compound & space group & case & method & remark & result \\
\hline
wurtzite GaN & P63mc & B on Ga's site next to Li on Ga's site, charge -1, spin 1/2, about C1 symmetry, nucleus: Ga with 4 N at 1.94 to 2.00 Å, 3.27 Å from the atom with the most spin & r²SCAN on HSE06 geometries & the sign means little, as η is near 1 & ⁶⁹Ga quadrupole coupling constant 6.65 MHz \\
monoclinic Ga$_{2}$O$_{3}$ & - & Fe–C defect pair (Fe$_{\mathrm{Ga}}$–C$_{\mathrm{O}}$), charge +3, spin 2, on the Ga site with 6 O at a mean 2.00 Å and the O site with 3 Ga at a mean 1.87 Å, about Cs symmetry, nucleus: Ga with 3 O at 1.82 to 1.91 Å, 2.64 Å from the atom with the most spin, mean of 2 alike & r²SCAN on HSE06 geometries & - & ⁶⁹Ga quadrupole coupling constant -23.9 MHz; atomic spin population (Voronoi partitioning) 0.015 electrons \\